| Crystal | Space group | Functional | Result |
|---|---|---|---|
| TeOF₂ | P2₁, #4 | HSE06 | theoretical least direct gap 5.79 eV |
| KNi₂AlO₆ | R3̄, #148 | r²SCAN+rVV10 | theoretical least direct gap 2.06 eV |
| Cs₂CdI₄ | I4̄2m, #121 | HSEsol | theoretical least direct gap 4.07 eV; density 4.28 g/cm³; energy above competing phases 32 meV/atom |
| TlSe-type TlInTe₂ | - | HSE06 | theoretical least direct gap 1.21 eV; density 7.01 g/cm³; energy above competing phases -72 meV/atom |